SrHfSnS4 (Pnma, No. 62), carriers: electrons by HSE06 -> electron mass in HSE06, in the lightest direction 0.24 mₑ, electron mass in HSE06, in the heaviest direction 3.61 mₑ, assured density-of-states mass of the electrons in HSE06 1.24 mₑ, complexity factor of the electrons in HSE06 2.9, assured complexity factor of the electrons in HSE06 2.9, least vertical distance from the electrons' band to the next, near its edge, in HSE06 0.00 eV
K2Ag3S2I (R-3m, No. 166) by r2SCAN -> formation energy -0.77 eV per atom
Cs3MgTiBr9 (P6322, No. 182) by r²SCAN with independent particles and HSE06's gap -> Abbe number 7.6, spread of the onset of absorption between polarisations 0.02 eV, electronic permittivity by independent particles 3.59, limiting solar efficiency of a film 500 nm thick 5.0 %, absorption coefficient at 589 nm 0.00 per μm
NaAgCu2O4 (P2/m, No. 10) by r²SCAN+U -> volume 11.3 Å³ per atom
cubic SrVO3 (Pm-3m) by r²SCAN+DMFT at 600 K with no U on the anions, paramagnetic, from the conductivity under 0.5 eV -> plasma energy of the conductivity under 0.5 eV by DMFT 3.56 eV
Al4SbAs3 (Pmn21, No. 31) by DD-r²SCANH with spin-orbit coupling -> excess of the least direct gap over the band gap by DD-r2SCANH 0.00 eV
BaCaHg4 (P6/mmm), (0001) surface by r2SCAN -> surface energy 0.61 J/m²
NaAlCr4O8 (F-43m, No. 216) by r²SCAN+U -> bulk modulus 177 GPa
monoclinic Y2O3 (C2/m) by HSE06 -> lattice thermal conductivity in its best direction at 300 K by the Boltzmann equation in HSE06 5.29 W/(m K)
Rb2Li2HgCdS4 (P-4m2) by r²SCAN+rVV10 -> shear modulus 16 GPa, Young's modulus 41 GPa
ZnSb2 (111) surface (C2/c, No. 15) by r2SCAN -> surface energy 0.42 J/m²
NbV3O8 (Immm) by r²SCAN+U -> magnetic moment 0.33 μB per atom
orthorhombic I titanium dioxide by r²SCANh -> magnetic moment 0.00 μB per atom
Ti2MoC2 (010) surface (C2/m, No. 12) by r2SCAN -> work function 3.94 eV
wolframite-type gallium tantalate by r2SCAN -> shear modulus 95 GPa, Young's modulus 250 GPa
Cs2BaCdBiAs (Pmc21, No. 26) by r²SCAN+rVV10 -> magnetic moment 0.00 μB per atom
Sc3Zr3FeInBi (P-6, No. 174) by PBEsol -> formation energy -0.37 eV per atom
HgGa2SiP4 (I-42m, No. 121), temperature: 300, grain: 50 by HSE06 -> lattice thermal conductivity along c at 300 K by the Boltzmann equation in HSE06 13.01 W/(m K), share of the lattice thermal conductivity in HSE06 at 300 K that is left in grains of 50 nm 27 %
Cu3AsO4 (Pc, No. 7), nonmagnetic calculation by r²SCAN+U -> volume 11.8 Å³ per atom
LiBO2 (Pbcm), gap: HSE06, wavelength: 589, thickness: 500 by an independent-particle absorption spectrum (r²SCAN, shifted to HSE06's gap) -> computed height of the onset of absorption above the band gap 0.13 eV, refractive index at 589 nm 1.60, birefringence at 589 nm 0.099
CsCuO (Cmcm, No. 63), temperature: 300 by r²SCAN+U -> lattice thermal conductivity in its best direction at 300 K by the Boltzmann equation in r2SCAN+U 2.24 W/(m K), mean lattice thermal conductivity with one isotope of each element at 300 K by the Boltzmann equation in r2SCAN+U 1.40 W/(m K), share of the heat-carrying phonons' scattering that is by four-phonon collisions at 300 K by the Boltzmann equation in r2SCAN+U 18.5 %, free path beyond which half of the heat is carried at 300 K by the Boltzmann equation in r2SCAN+U 6.5 nm, lattice thermal conductivity along a at 300 K by the Boltzmann equation in r2SCAN+U 1.13 W/(m K), lattice thermal conductivity along b at 300 K by the Boltzmann equation in r2SCAN+U 0.79 W/(m K)
Tl2BaO4 (P21/m, No. 11) by r²SCANh -> electronic permittivity 4.65, lowest optical vibration at Γ 45 cm⁻¹, highest vibration at Γ, with the longitudinal shift 502 cm⁻¹
Ni2PdSn4 (C2/m), spin-orbit: if heavy by the Boltzmann equation for a metal (r²SCAN, scaled by Ziman's formula, with PBEsol's spin-orbit correction) -> phonon-limited resistivity at 77 K by Ziman's formula in r2SCAN, with any correction for spin-orbit coupling 2.69 μΩ cm
DyNiB4 (I4/mmm, No. 139) by r2SCAN (remark: 4f levels left out) -> computed band gap 0.00 eV